First-principles data

## HfNb5C4 in C2/m, (100) surface plane, 19.9 Å film
r2SCAN results
average nearest-neighbour interatomic distance: 2.178 Å
film thickness t from the outermost nuclear positions: 18.06 Å
smallest interatomic separation: 2.100 Å